Calculated properties

We ran r2SCAN on an N dangling bond (backed by two Ga and one Al) with O in place of the N near the interface of SiO2 on the polar faces of Al0.25Ga0.75N (interface 2 (SiO2 on N-polar Al0.25Ga0.75N(000-1)), 1.1 Å into the Al0.25Ga0.75N) (remark: one site in one model; not checked against measurements) and found that its passivation reaction energy (negative if exothermic) exchanging atoms with O2 molecules and N2 molecules (Fermi level at mid-gap of Al0.25Ga0.75N) is -4.30 eV. We ran HSE06 on an N dangling bond (backed by two Si) with O in place of the N near the interface of Si3N4 on Si(001) (0.6 Å into the amorphous Si3N4 from interface 2) (remark: one site in one model; not checked against measurements) and found that its passivation reaction energy (negative if exothermic) exchanging atoms with O2 molecules and N2 molecules (Fermi level at mid-gap of Si) is -3.90 eV.